When Ni5Co2Fe3 (P3m1) is calculated with SevenNet-l3i5 (machine-learned potential), the ΔEf is -0.03 eV per atom.

When BiRuO4 (Cmcm) is calculated with SevenNet-0 (machine-learned potential), the ΔEf is -1.09 eV per atom.

When Nb2TaTiN4 (P4mm) is calculated with r2SCAN+D3(BJ)-ATM, the ΔEf is -1.37 eV per atom.

We ran optB88-vdW on Ag8Sc (I4/mmm) (remark: doubtful: it includes the strain energy of another functional's geometry) and found that its ΔEf is -0.06 eV per atom.

When GaIn3Cu8Ti2Sc2 (I4/mmm) is calculated with PET-OMat-S (machine-learned potential), the ΔEf is -0.09 eV per atom.

We ran HSE06 on NiPt2Si4 (R-3m) (remark: doubtful: it includes the strain energy of another functional's geometry) and found that its ΔEf is -0.52 eV per atom.

We ran PET-OMat-S (machine-learned potential) on Fe3S (I-4) and found that its ΔEf is -0.07 eV per atom.

When Y4Al3GaO12 (P-1) is calculated with PBEsol, the ΔEf is -3.31 eV per atom.

We ran r²SCAN on Co2La2Mg (C2/m) and found that its ΔEf is 0.10 eV per atom.

We ran r²SCAN on RuSn4 (Ccce) and found that its ΔEf is -0.03 eV per atom.

When Ga2Cu4AgLiS8 (Amm2) is calculated with PBEsol, the ΔEf is -0.46 eV per atom.

When Cr6W7 (R-3m) is calculated with BEEF-vdW (remark: doubtful: it includes the strain energy of another functional's geometry), the ΔEf is 0.12 eV per atom.

We ran HSE06 on MgZn2Se2Te (Cm) and found that its ΔEf is -0.94 eV per atom.

We ran PBEsol+D3(BJ) on cubic K2GeF6 (remark: doubtful: it includes the strain energy of another functional's geometry) and found that its ΔEf is -2.81 eV per atom. Experiment gives K2GeF6 (P-3m1) a formation enthalpy of -2603 kJ/mol (298 K).

We ran vdW-DF2 on MgScNi (P4/mmm) (remark: doubtful: it includes the strain energy of another functional's geometry) and found that its ΔEf is -0.33 eV per atom.

When PbNiTh (F-43m) is calculated with r2SCAN+rVV10, the ΔEf is -0.57 eV per atom.